Computed values

| Crystal | Space group | Case | Functional | Remark | E<sub>f</sub> [eV/atom] | measured |
|---|---|---|---|---|---|---|
| La<sub>2</sub>Pd<sub>3</sub>CuSi<sub>4</sub> | P-4m2 | - | vdW-DF-cx | doubtful: it includes the strain energy of another functional's geometry | -0.8 | - |
| Ti<sub>2</sub>Pd<sub>3</sub>NiGe<sub>3</sub> | Amm2 | - | SevenNet-l3i5 (machine-learned potential) | - | -0.5 | - |
| Ru2Cu3PtAl6 | P4/mmm | - | r2SCAN | - | -0.6 | - |
| MgGa<sub>2</sub>Te<sub>4</sub> | I422 | - | HSE06 | doubtful: it includes the strain energy of another functional's geometry | -0.4 | - |
| Bi2SnMg | Pmmn | - | HSE06 | doubtful: it includes the strain energy of another functional's geometry | 0.0 | - |
| Zn7S3Te4 | R3m | - | PBEsol | - | -0.5 | - |
| Ir3RhPt2 | P3m1 | - | r2SCAN | - | 0.1 | - |
| In<sub>2</sub>Al<sub>3</sub>P<sub>2</sub>Sb<sub>3</sub> | R3m | - | r2SCAN | - | -0.3 | - |
| scheelite-type CaWO<sub>4</sub> | - | - | LDA | doubtful: it includes the strain energy of another functional's geometry | -3.0 | formation enthalpy = -392.5 kcal/mol (298 K) |
| WMo2NbSe8 | P3m1 | - | LDA | doubtful: it includes the strain energy of another functional's geometry | -0.7 | - |
| Hf<sub>2</sub>Pt<sub>6</sub>B | Fm-3m | - | SevenNet-l3i5 (machine-learned potential) | - | -0.9 | - |
| Ba7Bi3S2 | I4/mmm | - | SevenNet-l3i5 (machine-learned potential) | - | -1.3 | - |
| Cd3MgS2Te2 | Pm | - | HSE06 | - | -0.8 | - |
| InGaSe2Te | Cm | - | HSE06+D3(BJ) | doubtful: it includes the strain energy of another functional's geometry | -0.5 | - |
| TaNb<sub>2</sub>MoC<sub>4</sub> | P-1 | P-1 ordering | PBEsol | - | -0.5 | - |
| K<sub>2</sub>TaNbO<sub>6</sub> | R3m | - | HSE06 | - | -2.7 | - |